Computed values

GGA-PBEsol predicts that InAlO<sub>3</sub> in R3m, no. 160 (under biaxial strain of +2.4% in the (0001) plane) has a compression modulus of 175 GPa.

GGA-PBEsol predicts that MgBNi3 in Pm-3m (remark: without LO-TO splitting) has a highest optical phonon frequency at Γ of 667 cm^-1.

PBE+D3(BJ) predicts that cubic SrCl<sub>2</sub> (under biaxial strain of +3% in the (001) plane) (remark: without LO-TO splitting) has a highest optical phonon frequency at Γ of 188 cm^-1.

GGA-PBEsol predicts that Fe<sub>2</sub>ZrSi<sub>2</sub> in I4/mmm, no. 139 has a volume per atom of 13.4 A^3/atom.